DFT results

Within revPBE0, Mn₃ZnS₂Te₂ (Pm) (sheared by +1.2% between the [001] and [010] axes) is found to have a maximum local spin moment of 4.512 μB.

Mg2SiGeP3Bi (P1) was studied in PET-OMat-S (machine-learned potential), where its θD from the mean sound velocity equals 295.2 K.